First-principles data

Formula	Symmetry	Case	lab value	Functional	Remark	Result
Ag2ZnSiS2Se2	No. 42	same cell size and shape as Ag2CdSiS2Se2	-	r2SCAN meta-GGA	without LO-TO splitting	highest-frequency Γ mode without LO–TO splitting 434 cm-1
BTaO4	No. 216	-	-	r2SCAN meta-GGA	-	direction-averaged optical dielectric constant 2.537; directionally averaged long-wavelength refractive index 1.593; birefringence (ne − no) 0.000
CsKH2	R3m	-	-	DFT (PBEsol)	-	C13 4.40 GPa; C33 31.55 GPa; C44 7.29 GPa; Poisson's ratio (Voigt–Reuss–Hill average) 0.231; longitudinal acoustic velocity (polycrystalline average) 2.853 km/s; polycrystalline transverse sound velocity 1.688 km/s
strontium silver fluoride SrAg6F8	No. 148	ε_[1-100] = -3%, uniaxial	-	DFT (PBEsol)	doubtful	direction-averaged optical dielectric constant 4.215; directionally averaged long-wavelength refractive index 2.053
ordered Mg0.5Zn0.5Se	No. 115	-	-	GLLB-SC	-	computed band gap Eg 3.31 eV
RbBa2O6At	R-3	-	-	DFT (PBEsol)	-	ε(0) 12.8
aluminum oxide Al2O3	No. 62	-	Al2O3 (phase not stated): static permittivity 9	r2SCAN meta-GGA	doubtful: the cells may differ in a second way, such as a distortion that only some of them made, so their differences needn't come from the stated change	ε(0) 6.4
Ag-Zr-Au compound AgZr2Au3	No. 123	-	-	r2SCAN meta-GGA	doubtful	Drude plasma frequency for light polarized along c 4.708 eV